Calculated properties

Ca2LaCu4Si4 (space group Immm) / DFT (r2SCAN) / R at λ = 450 nm: 47 % / R at λ = 550 nm: 43 % / R at λ = 633 nm: 48 % / R at λ = 650 nm: 50 %
Y6C3TeS2 (space group #12) / DFT (r2SCAN) / R at λ = 450 nm: 30 % / R at λ = 550 nm: 33 % / R at λ = 633 nm: 33 % / R at λ = 650 nm: 34 %
YPtAsO (space group P4/nmm) / DFT (r2SCAN) / R at λ = 450 nm: 35 % / R at λ = 550 nm: 19 % / R at λ = 633 nm: 15 % / R at λ = 650 nm: 16 %
Ca2NiSn8 (space group #123) / DFT (r2SCAN) / R at λ = 450 nm: 70 % / R at λ = 550 nm: 76 % / R at λ = 633 nm: 77 % / R at λ = 650 nm: 78 %
Ca2Ni3ZnSi4 (space group P-4m2) / DFT (r2SCAN) / R at λ = 450 nm: 41 % / R at λ = 550 nm: 50 % / R at λ = 633 nm: 56 % / R at λ = 650 nm: 58 %
Ba2Ag4Bi3Sb (space group #115) / r2SCAN+rVV10 / R at λ = 450 nm: 48 % / R at λ = 550 nm: 44 % / R at λ = 633 nm: 41 % / R at λ = 650 nm: 41 %
NbPt14Zn (space group #123) / DFT (r2SCAN) / R at λ = 450 nm: 68 % / R at λ = 550 nm: 73 % / R at λ = 633 nm: 73 % / R at λ = 650 nm: 73 %
Ca2Ir2Sb (space group C2/c) / DFT (r2SCAN) / R at λ = 450 nm: 45 % / R at λ = 550 nm: 42 % / R at λ = 633 nm: 43 % / R at λ = 650 nm: 43 %
Ir2SnP (space group #14) / DFT (r2SCAN) / R at λ = 450 nm: 51 % / R at λ = 550 nm: 53 % / R at λ = 633 nm: 52 % / R at λ = 650 nm: 52 %
Sr2CuAl7 (space group #115) / DFT (r2SCAN) / R at λ = 450 nm: 62 % / R at λ = 550 nm: 59 % / R at λ = 633 nm: 60 % / R at λ = 650 nm: 59 %
TiTaN2 (space group #123) / DFT (r2SCAN) / R at λ = 450 nm: 76 % / R at λ = 550 nm: 87 % / R at λ = 633 nm: 92 % / R at λ = 650 nm: 92 %
Ti6Ru5Ir (space group #71) / DFT (r2SCAN) / R at λ = 450 nm: 63 % / R at λ = 550 nm: 57 % / R at λ = 633 nm: 59 % / R at λ = 650 nm: 58 %
Sr5Zn6 (space group #65) / DFT (r2SCAN) / R at λ = 450 nm: 54 % / R at λ = 550 nm: 65 % / R at λ = 633 nm: 69 % / R at λ = 650 nm: 70 %
SrPd2Al9 (space group P6/mmm) / DFT (r2SCAN) / R at λ = 450 nm: 67 % / R at λ = 550 nm: 65 % / R at λ = 633 nm: 64 % / R at λ = 650 nm: 63 %
Ti3Te2 (space group I4/mmm) / r2SCAN+rVV10 / R at λ = 450 nm: 45 % / R at λ = 550 nm: 44 % / R at λ = 633 nm: 48 % / R at λ = 650 nm: 47 %
Hf3AuC2 (space group #194) / DFT (r2SCAN) / R at λ = 450 nm: 37 % / R at λ = 550 nm: 52 % / R at λ = 633 nm: 55 % / R at λ = 650 nm: 54 %